According to DFT (r2SCAN), tetragonal NaAlTiSe4 in I-4, No. 82 has an energy at which optical absorption first reaches 10 per micrometre of 2.293 eV, a power reflection coefficient at 589 nm of 26.18 %, a real refractive index (589 nm) of 3.085, an extinction coefficient k at 589 nm of 0.171, a real refractive index (193 nm) of 2.044 and an extinction coefficient k at 193 nm of 1.181.